First-principles data

rev-vdW-DF2 gives PdMo4Nb3 (Im-3m) a formation energy of 0.0 eV atom⁻¹.

r²SCAN+rVV10 predicts that Zr2LuN (R3m) has a formation energy of -1.0 eV atom⁻¹.

DFT (r2SCAN) predicts that ZnNa2SiS4 (C2) has a formation energy of -1.1 eV atom⁻¹.

r²SCAN+rVV10 gives GaAgBr4 (I4_1/a) a formation energy of -0.8 eV atom⁻¹.